{"formula": "wurtzite CdS", "sg": "P63mc", "case": "-2.25% uniaxial strain along [1-100]", "xc": "LDA", "energy relative to the unstrained cell [meV/atom]": 1.850, "uniaxial stress, positive in tension [GPa]": -1.056}
{"formula": "ordered HgGe₀.₅Si₀.₅As₂", "sg": "I-4", "case": "-2% strain applied along the [001] axis", "xc": "SOGGA", "volume [Å³/atom]": 24}
{"formula": "Cd3Se2Te", "sg": "P3m1", "case": "-1.5% biaxial strain in the (0001) plane", "xc": "bond-order (force field)", "remark": "without LO-TO splitting", "highest zone-center phonon frequency [cm-1]": 224}
{"formula": "SrBi₂O₄", "sg": "R-3m", "xc": "HSE06+D3(BJ)", "remark": "without LO-TO splitting", "highest zone-center phonon frequency [cm-1]": 719}
{"formula": "RbLi₂F₃", "sg": "Immm", "xc": "AM05", "remark": "doubtful: it relaxed to a cell whose proportions differ from the given one's by over 8%", "volume [Å³/atom]": 13}
{"formula": "Sn2Cl3Br", "sg": "Cmcm", "xc": "rVV10", "hole mass (harmonic mean over directions) [m_e]": 1.506}
{"formula": "AcSCl", "sg": "F-43m", "case": "(111) biaxial strain, ε_∥ = +1%, ε_⊥ = 0", "xc": "PBEsol", "static dielectric constant": 13}
{"formula": "Li₃WO₃F₃", "sg": "R3", "xc": "Hartree-Fock", "lowest optical phonon at the zone centre (negative if imaginary) [cm⁻¹]": 145.2}